Compound & Case & Theory & on-site spring constant k$_{min}$ of bromine in the most compliant direction [eV/Å²] & on-site IFC of Br (intermediate axis) [eV/Å²] & Largest eigenvalue of the on-site force-constant matrix of Br [eV/Å²] \\
\hline
beta-Ga$_{2}$O$_{3}$ & Br at the O position (Br$_{O}$), O position with three nearest neighbors, two of them Ga on octahedral sites, defect charge +1 & PBEsol & 8.0 & 9.5 & 15.3 \\